At the DFT-r2SCAN level, NbFeSn in F-43m, #216 shows a bulk modulus of 131 GPa. At the r²SCAN+rVV10 level, Sn2Sb in R-3m, #166 shows a bulk modulus of 40 GPa. At the DFT-r2SCAN level, Co4GaGe3 in R3, #146 shows a bulk modulus of 172 GPa. According to DFT-r2SCAN, PbHfF8 in I-4m2 has a bulk modulus of 78 GPa.